Simulation summary

Crystal, Symmetry, Method, Result
ZrTi2N3, Immm, r2SCAN, ρ 6.08 g/cm^3; signed distance to the hull of all other phases (positive above) 61 meV per atom; atomisation energy per atom 6.79 eV atom⁻¹; DOS(EF) 0.40 per eV per atom
GaMoSbSe5, P3, r2SCAN+rVV10, ρ 5.81 g/cm^3; signed distance to the hull of all other phases (positive above) 55 meV per atom; atomisation energy per atom 3.70 eV atom⁻¹